[transition-state theory on r²SCAN+rVV10 with PBEsol's prefactor] adsorbed Ni monomer on two Ni monolayers grown pseudomorphically on Cu(100) (remark: not checked against measurements; the added element's arrangement is assumed; the prefactor is assumed, and may be tenfold off): rate per path of exchange with a surface atom (25 °C) = 0.0068 s⁻¹, rate per path of exchange with a surface atom (100 °C) = 6.1 s⁻¹, rate per path of exchange with a surface atom (250 °C) = 14000 s⁻¹, rate per path of exchange with a surface atom (400 °C) = 1.1e+06 s⁻¹